At the PET-OMat-S (machine-learned potential) level, a Ru dopant on a vanadium site (Ru$_\text{V}$) in C15 TaV$_2$ (substitution level 1/16) shows an energy of substitution of -1.4 eV.
According to DFT (PBEsol), Nb6Zn2Mg3In in I4mm has an average DOS within approximately ±0.4 eV of the Fermi level of 0.626 states/eV per atom and a ΔE$_{mix}$ vs. P4/mmm Nb$_3$ZnIn$_2$ and P4/mmm Nb$_3$ZnMg$_2$ of -39.77 meV per atom.
According to HSE06 hybrid DFT, a (100)-oriented surface of Fe-Co-Ni compound Fe$_2$CoNi$_3$ in Cmmm, no. 65 (5.2 Å thin film) has a max. atomic spin moment m$_s$ of 3.429 Bohr magnetons.
According to HISS, a La dopant on a Sr site (La$_\text{Sr}$) in SrFeB (strontium iron boride) in P4/nmm, no. 129 (substitution level 1/8) (remark: doubtful: the cell isn't fully relaxed) has an average DOS within approximately ±0.4 eV of the Fermi level of 0.383 states/eV per atom, a spin polarization near the Fermi level of 12.01 %, a net spin magnetic moment per cell of 12.58 Bohr magnetons and a max. atomic spin moment m$_s$ of 1.824 Bohr magnetons.
According to B3LYP, a P dopant on a N site (P$_\text{N}$) (site 4 of 6) in ScGa$_2$Al$_3$N$_6$ (scandium gallium aluminum nitride) in P3m1, no. 156 (substitution level 1/18) has a computed max. energy gap near E$_F$ of 3.897 eV and a computed energy separation between the highest filled and lowest empty states of 3.897 eV.
According to DFT-LDA, a Sn dopant on a Sb site (Sn$_\text{Sb}$) (site 2 of 2) in a sheet of Bi$_3$InSb$_2$Te$_9$ (substitution level 1/4) (remark: doubtful) has a work function Φ of 5.1 eV.
According to r²SCAN+D3(BJ), KRbLi$_2$Te$_2$ (potassium rubidium lithium telluride) in P4mm, no. 99 has a ΔE$_{mix}$ vs. P4/nmm RbLiTe and P4/nmm KLiTe of 4.239 meV per atom.
At the DFT (PBEsol) level, the Ti-Ta-Nb-Co compound Ti$_2$TaNbCo$_{12}$ in P4/mmm, no. 123 shows an average DOS within approximately ±0.4 eV of the Fermi level of 1.244 states/eV per atom.
According to r²SCAN+SOC, α-OsP$_4$ (010) in P2$_1$/c, no. 14 (18.7 Å thin film) has a CBM depth below vacuum of 4.9 eV.
At the DFT (PBEsol) level, a neutral vacancy on the Ti sublattice (V$_\text{Ti}$) in Ti$_3$Nb$_3$Ge$_2$Si in P31m, no. 157 (relative to the pure elements, supercell of 27 atoms) shows a formation energy of 1.8 eV.
According to r2SCAN meta-GGA, the Co-Ir compound CoIr$_3$ in Pm$\bar{3}$m, no. 221 has a mean atomic volume of 13 Å³ per atom.
At the DFT (PBEsol) level, U$_2$Cu$_4$As$_5$ (uranium copper arsenide) in I4/mmm, no. 139 shows a net magnetization of 0.3 Bohr magnetons per atom.
According to r2SCAN meta-GGA, a (010)-oriented surface of La-Y-Ni-Cu compound LaYNiCu in Amm2, no. 38 (7.5 Å thin film) has a surface energy σ of 1.1 J/m^2.
According to r2SCAN meta-GGA, the Ca-La-Ir compound Ca$_2$LaIr in Pnma, no. 62 has a mean atomic volume of 31 Å³ per atom.
According to DFT (PBEsol), a neutral Ti-on-Sr antisite (site 1 of 2) in Sr3Ti2SnO9 in P-3m1 (30-atom cell, from the pure elements) (remark: doubtful: the cell's symmetry or starting geometry may have kept it from a lower structure) has a formation energy of 4.6 eV.
At the DFT (PBEsol) level, a Mg dopant on an Ir site (Mg$_\text{Ir}$) in Cu3Au-type NbIr$_3$ (substitution level 1/24) shows an energy of substitution of 1.3 eV.